Compound  Symmetry  Case  Method  Remark  Result
petedunnite (CaZnSi2O6)  C2/c  (11-1) surface, ending in CaO over SiO  r²SCAN  -  filled surface states above valence top 0.37 eV; empty surface states below conduction bottom 0.19 eV; tensile surface stress averaged over directions -0.6 N/m
tetragonal BiGa2S4  P4/nnc, tetragonal  (110) facet, top layer a half layer of Bi, then S  r²SCAN  -  filled surface states above valence top 0.19 eV; empty surface states below conduction bottom 0.69 eV; tensile surface stress averaged over directions 0.0 N/m
triclinic BiZn2VO6  P-1, triclinic  (010) facet, top layer O, then ZnO  r²SCAN  -  filled surface states above valence top 0.17 eV; empty surface states below conduction bottom 0.12 eV; tensile surface stress averaged over directions 0.6 N/m
defect chalcopyrite ZnGa2Te4  I-4, tetragonal  (110) facet, top layer a half layer of GaTe2, then Te  r²SCAN+rVV10  -  filled surface states above valence top 0.26 eV; tensile surface stress averaged over directions 0.3 N/m
rhombohedral Gd3YO6  R-3, rhombohedral  (21-34) facet, top layer GdO2, then Gd  r²SCAN  -  filled surface states above valence top 0.57 eV; empty surface states below conduction bottom 1.05 eV; tensile surface stress averaged over directions 0.1 N/m
two-layer pseudowollastonite (CaSiO3)  -  (110) facet, top layer a half layer of CaO2, then O, CaSiO, O, O, CaSi and 2 O  r²SCAN  -  filled surface states above valence top 0.76 eV; empty surface states below conduction bottom 0.57 eV; tensile surface stress averaged over directions 0.1 N/m
Rb2PtC2  P-3m1  (10-10) surface, ending in Rb over PtC2  r²SCAN  The ionisation energy lies outside the usual range, so it may be wrong  filled surface states above valence top 0.16 eV; tensile surface stress averaged over directions 0.3 N/m
rhombohedral LiSbF6  R-3, rhombohedral  (0001) facet, top layer a half layer of Li, then 3 F  r²SCAN  -  filled surface states above valence top 0.48 eV; tensile surface stress averaged over directions -0.2 N/m
YBO3  Cmcm  (310) surface, ending in 2 B over 2 O  r²SCAN  -  filled surface states above valence top 0.57 eV; empty surface states below conduction bottom 0.62 eV; tensile surface stress averaged over directions 1.0 N/m
monoclinic Bi3AuO6  P2/m, monoclinic  (110) facet, top layer O, then O and O  r²SCAN  -  filled surface states above valence top 0.42 eV; tensile surface stress averaged over directions 0.1 N/m
hexagonal LaMg2ZnP3  P63/mmc, hexagonal  (10-10) facet, top layer Mg2P (out of Mg2ZnP3), then ZnP2 (out of Mg2ZnP3) and 2 La  r²SCAN  -  filled surface states above valence top 0.25 eV; tensile surface stress averaged over directions 0.4 N/m
mikasaite (Fe2(SO4)3)  -  (10-14) facet, top layer O, then Fe2O3  r²SCAN+U  -  filled surface states above valence top 0.16 eV; empty surface states below conduction bottom 0.24 eV; tensile surface stress averaged over directions 0.4 N/m
ZnSiO3  Ibam  (100) surface, ending in O over Si and 2 O  r²SCAN  -  filled surface states above valence top 0.50 eV; tensile surface stress averaged over directions -1.5 N/m
LaF3  Pmmn  (010) surface, ending in half a plane of F over LaF  r²SCAN  -  filled surface states above valence top 0.56 eV; tensile surface stress averaged over directions 1.2 N/m
RuSe2  Pa-3  (110) surface, ending in Se over Ru2Se2  r²SCAN  -  filled surface states above valence top 0.32 eV; tensile surface stress averaged over directions 0.3 N/m
yavapaiite-type BaGe(PO4)2  C2/m, monoclinic  (001) facet, top layer a half layer of Ba, then O  r²SCAN  -  filled surface states above valence top 0.30 eV; tensile surface stress averaged over directions -0.6 N/m
orthorhombic Cs2Al2As2O7  Imm2, orthorhombic  (010) facet, top layer a half layer of Cs2O, then AlO  r²SCAN  -  filled surface states above valence top 0.81 eV; empty surface states below conduction bottom 0.44 eV; tensile surface stress averaged over directions 0.3 N/m
Cs3B6H12Se4Br  P63mc  (10-10) surface, ending in 2 H over Se, B, half a plane of H, B2H2 and Se  r²SCAN  -  filled surface states above valence top 0.64 eV; tensile surface stress averaged over directions 0.2 N/m
AlCl3  C2/m  (010) surface, ending in half a plane of Cl over Al  r²SCAN+rVV10  -  filled surface states above valence top 0.73 eV; tensile surface stress averaged over directions -0.4 N/m
Cs2NaYCl6  Fm-3m  (111) surface, ending in half a plane of Na over CsCl3  r²SCAN+rVV10  -  filled surface states above valence top 0.17 eV; tensile surface stress averaged over directions 0.0 N/m
double perovskite Sr2MnMoO6  P21/c, monoclinic  (10-1) facet, top layer O, then O and O  r²SCAN+U  -  filled surface states above valence top 0.33 eV; tensile surface stress averaged over directions 0.8 N/m
K2Na(NH2)3  P42/m  (112) surface, ending in 2 H (out of NH4) over half a plane of K, NH2 (out of NH4) and N  r²SCAN  -  filled surface states above valence top 0.14 eV; tensile surface stress averaged over directions 0.0 N/m
B1 RbF  -  (110) facet, top layer RbF, then RbF  r²SCAN  -  filled surface states above valence top 0.54 eV; tensile surface stress averaged over directions 0.3 N/m
Ge2SeS  P21/m  (103) surface, ending in Se over S  r²SCAN+rVV10  -  filled surface states above valence top 0.19 eV; tensile surface stress averaged over directions 0.1 N/m
beta-HfMo2O8  -  (110) facet, top layer O, then a half layer of Mo, O, O, 2 O and MoO  r²SCAN  -  filled surface states above valence top 0.66 eV; tensile surface stress averaged over directions -0.6 N/m
triclinic Ba3Ge2B6O16  P-1, triclinic  (011) facet, top layer a half layer of Ba, then B  r²SCAN  -  filled surface states above valence top 0.51 eV; empty surface states below conduction bottom 0.55 eV; tensile surface stress averaged over directions -0.1 N/m
monoclinic Rb2U2O7  P21/c, monoclinic  (001) facet, top layer a half layer of O, then O and O  r²SCAN  -  filled surface states above valence top 0.35 eV; empty surface states below conduction bottom 0.51 eV; tensile surface stress averaged over directions 0.6 N/m
BaMg2F6  P4/mmm  (100) surface, ending in half a plane of BaF2 over Mg2F4  r²SCAN  -  filled surface states above valence top 0.19 eV; empty surface states below conduction bottom 0.94 eV; tensile surface stress averaged over directions 1.2 N/m
NaIO2F2  Cmcm  (010) surface, ending in 2 O over IF2  r²SCAN  -  filled surface states above valence top 0.37 eV; empty surface states below conduction bottom 0.11 eV; tensile surface stress averaged over directions 0.3 N/m
zircon-type EuAsO4  -  (101) facet, top layer Eu, then 2 O  r²SCAN  -  filled surface states above valence top 0.15 eV; tensile surface stress averaged over directions 0.5 N/m
monoclinic Th(C2O4)2·2H2O  C2/c, monoclinic  (011) facet, top layer 4 O, then O  r²SCAN+rVV10  -  filled surface states above valence top 0.49 eV; empty surface states below conduction bottom 0.17 eV; tensile surface stress averaged over directions 0.8 N/m
half-Heusler TiCoSb  F-43m  (110) surface, ending in TiCoSb over TiCoSb  r²SCAN  -  filled surface states above valence top 0.15 eV; empty surface states below conduction bottom 0.66 eV; tensile surface stress averaged over directions 1.4 N/m